Calculations on the reaction AlH(CH3)2* → AlH(CH3)* + CH3* on Al-terminated θ-CuAl2(001) precovered with 3.8 (Cp) per nm² (1.83 nm² cell) with optB88-vdW//rev-vdW-DF2 (remark: the same calculation in rev-vdW-DF2 missed its lab check on clean surfaces' barriers; the barrier may be far too high, as the path may not begin at the reactant's lowest pose; the saddle has no imaginary mode on a rigid slab; the surface itself rearranges; the layer rearranges into a higher form than its reference, and a lower one may exist; the search may have missed a lower arrangement of the layer) yield an ETS relative to the gas-phase reactant of 0.35 eV.
With rev-vdW-DF2, we obtain for O2* → 2 O* on CH3-precovered Ru(0001) (5.9 CH3/nm²) (1.02 nm² cell) (remark: this method missed its lab check on clean surfaces' barriers; any barrier to entering the layer is left out) an ETS relative to the gas-phase reactant of -2.28 eV.